Calculated properties

Calculations on the WC (11-20) (P-6m2)/Si<sub>2</sub>N<sub>2</sub>O (100) (Cmc2<sub>1</sub>) interface with r2SCAN+rVV10 yield a shortest nearest-neighbour distance across the interface of 2.03 Å and an interface dipole (ID) of -0.686 eV. Calculations on SnS2 on ZnPS3 with r2SCAN+rVV10 with HSE06 band edges yield a conduction band step from the bottom layer to the top layer of -1.60 eV. Calculations on Ni<sub>9</sub>SnSi<sub>2</sub> in #123 with r2SCAN+rVV10 yield an adhesion energy per unit area on Cu(111) calculated with r2SCAN+rVV10 of 3.70 J m⁻², a Cu(111) interface energy σ<sub>int</sub> from r2SCAN+rVV10 of 0.32 J m⁻² and a r2SCAN+rVV10 wetting ratio with Cu(111) of 0.994. Calculations on the junction between In<sub>0.75</sub>Al<sub>0.1875</sub>Ga<sub>0.0625</sub>P and Zn<sub>x</sub>Mg<sub>1−x</sub>S (x = 0.3125), strained to AlAs (110) with HSE06+SOC yield a valence band step from the second layer to the first layer of 1.69 eV, a theoretical energy gap of the first layer of 1.90 eV and a theoretical energy gap of the second layer of 3.81 eV.